Calculated properties

With rev-vdW-DF2, we obtain for an ordered monolayer of the carboxylic acid C7HF5O2 (R-COOH → RCOO* + ½ H2, R = pentafluorophenyl) on bare W(110) (4.04 molecules per nm², 2 per cell) (remark: this kind of calculation missed its lab check; such changes were mostly too negative) a ΔΦ of -0.07 eV.
Calculations on the etch step (*Ge)GeCl3 → *GeCl + GeCl2(g) (GeCl2 leaving; once the site has reacted with 2 HCl) on chlorine-passivated Si0.5Ge0.5(100)-2×1 surface with a single Cl bonded to every dimer atom (Ge centre, initial d(Ge–Cl) = 2.15, 2.15, 2.16 Å, d(Ge–Ge) = 2.49 Å, breaking the bonds initially 2.15 and 2.49 Å long, 1.22 nm² cell) with r2SCAN+rVV10 (remark: this method missed its lab check on barriers; includes the strain of a crowded layer; may include the relief of strain in an etched pit; one random arrangement of the alloy) yield a backward barrier from the surface-bound products of 0.84 eV.
Calculations on a substitutional Cl impurity at the P site (Cl_P) in GaP (charge q = 0, with off-site relaxation of Cl) with PBEsol (partly with r2SCAN force constants) + T-matrix and Boltzmann transport (remark: the same calculation in r2SCAN missed its lab check; rough, as an atom is too loosely held to be harmonic) yield a n_defect for a 10% reduction in κL at room temperature of 6e+17 cm^-3 and a n_defect for a 50% reduction in κL at room temperature of 1.3e+19 cm^-3.
Calculations on solid Zn4(C4H10NO)4(Me)4 (C4H10NO has SMILES CCN([O-])CC) (molecular solid, P21/c, 4 f.u. per primitive cell) with rev-vdW-DF2 yield a ⟨Zn–O⟩ of 2.071 Å, a ⟨Zn–C⟩ of 1.980 Å, a ⟨Zn–N⟩ of 2.155 Å, a shortest intermolecular O···H distance of 2.38 Å, a closest approach of hydrogen atoms in different molecules of 2.14 Å and a shortest intermolecular C···H distance of 2.79 Å.